Simulation summary

transition state for gas-phase ligand exchange between Si(CH2CH3)3(CH3) and Zn(C2H5)2 to give Si(CH2CH3)4 and Zn(C2H5)(CH3), reaction path with 2S+1 = 1 by ωB97X-D3(BJ) => Zn-C distance (forming bond) 2.09 Å, Zn-C Mayer bond order (forming bond) 0.67